Sr₂TeI₂ (P-3m1) by HSE06+D3 => minimum optical phonon frequency ω_min at the Γ point (imaginary modes negative) 42.52 cm^-1
ordered Hf₀.₅Zr₀.₅O₂ (Cmmm), pressurized to 6 GPa by DFT (PBEsol) => minimum optical phonon frequency ω_min at the Γ point (imaginary modes negative) 82.08 cm^-1, directionally averaged lattice thermal conductivity κ_L at 300 K 19.39 W/(m·K), average κ_L at 300 K (isotopically pure) 19.56 W/(m·K)
Ag₂AsS₃ (Imm2), (100) biaxial strain, ε = -3% by DFT (PBEsol) => minimum optical phonon frequency ω_min at the Γ point (imaginary modes negative) 37.89 cm^-1
CaMn2P2 (P-3m1) by HSEsol (remark: doubtful: it relaxed to a cell whose proportions differ from the given one's by over 8%) => minimum optical phonon frequency ω_min at the Γ point (imaginary modes negative) 126.7 cm^-1
silver orthotellurate (R-3) by DFT (PBEsol) => minimum optical phonon frequency ω_min at the Γ point (imaginary modes negative) 50.98 cm^-1
CdTl₄P₄S (R3m) by DFT (r2SCAN) => minimum optical phonon frequency ω_min at the Γ point (imaginary modes negative) 25.29 cm^-1
Zr2VB4 (Immm) by PET-OMAD-S (machine-learned potential) => minimum optical phonon frequency ω_min at the Γ point (imaginary modes negative) 181.2 cm^-1
MgLi₂SiTe₄ (I-42m) by PET-OMat-S (machine-learned potential) => minimum optical phonon frequency ω_min at the Γ point (imaginary modes negative) 50.55 cm^-1
Cs₃FBr₂ (P-3m1) by SevenNet-0 (machine-learned potential) => minimum optical phonon frequency ω_min at the Γ point (imaginary modes negative) 31.87 cm^-1
PbSnSeTe (R-3m) by DFT (PBEsol) (remark: doubtful: differences from other cells or methods may come from unequal k-meshes, smearings or other settings) => minimum optical phonon frequency ω_min at the Γ point (imaginary modes negative) 34.60 cm^-1
L12 Pt₃Ag (Pm-3m) by PET-OMat-S (machine-learned potential) => minimum optical phonon frequency ω_min at the Γ point (imaginary modes negative) 109.7 cm^-1
intermetallic Ta₅Hg (P4/mmm) by hybrid DFT (HSE06) => minimum optical phonon frequency ω_min at the Γ point (imaginary modes negative) 42.85 cm^-1